DFT results

* vapor-phase elimination of atomic Cl from ZnCl(O2CH) to give Zn(O2CH): PBE0-D3(BJ)//ωB97X-D3(BJ) (remark: not checked against measurements) BDE at 0 K 4.33 eV